Calculated properties

| compound | symmetry | case | functional | remark | formation energy per atom [eV/atom] | measured |
|---|---|---|---|---|---|---|
| Pt2ZrSe3Te3 | No. 8 | two-dimensional crystal, 1 layer | PET-OMat-S (machine-learned potential) | doubtful: it includes the strain energy of another functional's geometry | -0.60 | - |
| ordered MoS0.5Se1.5 | No. 10 | two-dimensional crystal, 1 layer | PBE+D3(BJ) | - | -0.66 | - |
| In2GeCl3I3 | No. 160 | - | PET-OMat-S (machine-learned potential) | - | -0.69 | - |
| MnBiSbTe4 | R3m | - | PET-OMat-S+D3(BJ) (machine-learned potential) | - | -0.17 | - |
| AlGa5P5N | No. 8 | - | DFT-PBE | - | -0.43 | - |
| CuSnPF | No. 123 | - | DFT-PBEsol | - | -0.66 | - |
| In5Au4Ag | No. 6 | - | DFT (LDA) | - | -0.12 | - |
| PtSnS4 | No. 10 | - | PBE+D3(BJ) | - | -0.51 | - |
| NaLi3C2O6 | C2/m | - | RPBE+D3 | doubtful: it includes the strain energy of another functional's geometry | -1.74 | - |
| full-Heusler InCo2Fe | - | - | PET-OMat-S (machine-learned potential) | - | 0.07 | - |
| TaV4WC6 | P-6 | - | PET-OMat-S (machine-learned potential) | - | -0.21 | - |
| MoWSeTe3 | No. 11 | - | optB88-vdW | doubtful: it includes the strain energy of another functional's geometry | -0.16 | - |
| InAl3Hg2Se8 | No. 5 | - | PW91 | - | -0.73 | - |
| NaLaGa8 | C2/m | - | DFT-PBE | - | -0.32 | - |
| beta-Li2SO4 | - | - | DFT (LDA) | doubtful: it includes the strain energy of another functional's geometry | -2.19 | formation enthalpy -1436 kJ/mol, or -2.126 eV/atom (monoclinic) |
| Zr3C2N | Immm | - | rev-vdW-DF2 | doubtful: it includes the strain energy of another functional's geometry | -1.39 | - |